Within HISS, hexagonal U-Pt-Sn compound UPtSn (space group P-62m) (+1.5% uniaxial strain along [1-100], other dimensions held) is found to have a calculated energy band gap of 0.00 eV.